{"compound": "the reaction Ru(CH3)F4* + H* → RuF4* + CH4* on Al/Ru-terminated RuAl(110)", "method": "optB88-vdW//rev-vdW-DF2", "remark": "the same calculation in rev-vdW-DF2 missed its lab check; the barrier may be far too high, as the top wasn't joined to the reactant; no saddle, as the path falls straight to the products", "energy barrier of the proposed pathway from the isolated adsorbed reactants [eV]": 1.20}
{"compound": "hydroxylated α-Al2O3(0001), with 15.3 bridging OH per nm²", "system": "band of the O-H stretch of OH bonded to Hf (one mode per cell) at the reacting site after the step O-H* + O-Hf(OH)3* → (O)2Hf(OH)2* + H2O (earlier: HfCl4 binds at O-H and loses Cl as HCl, then H2O replaces the grafted group's Cl with OH, releasing HCl (three times)), 1.4 nm² cell", "method": "rev-vdW-DF2", "remark": "such values missed their lab check in r2SCAN+rVV10; the product may have lower forms", "harm. freq. [cm-1]": 3732}
{"compound": "diffusion of the pair of substitutional Cl and a vacancy on Ir sites along the Σ5 (310)[001] symmetric tilt grain boundary in CsCl-type IrAl", "method": "DFT-PBEsol", "remark": "not checked against measurements; a path might leave an antisite behind; a lower path may exist", "activation energy for migration along [1-30] [eV]": 5.29, "lowest-direction migration energy relative to bulk [eV]": -2.12, "migration barrier in the easiest direction minus the bulk's, plus the segregation energy [eV]": -3.41}
{"compound": "ZnTe", "system": "Al replacing Zn (AlZn), lowest-energy configuration for each charge state", "method": "DFT (r2SCAN)", "remark": "not checked against measurements", "principal value of the isotropic elastic dipole tensor, P, for q = +1 and EF = E_VBM (positive = expansive) [eV]": 2.3}